Calculations on a slab cut parallel to the (001) plane of YSc₂Te₄ (approximately 13 Å thick, indexed in the unit cell of the ordered structure) with r2SCAN yield a work function φ of 4.65 eV.

With r2SCAN, we obtain for the (001) surface of Ti2Rh (Cmcm) (8.7 Å film) a work function φ of 4.39 eV.

With PBEsol, we obtain for the orthorhombic BaPtIn₂(110) surface (Cmcm, No. 63) (8.4 Å slab) a work function φ of 3.55 eV.

Calculations on a (10-11) film of SrZn2 (about 14 Å thick, with Ba for the outermost Sr) with PBEsol yield a work function φ of 2.24 eV.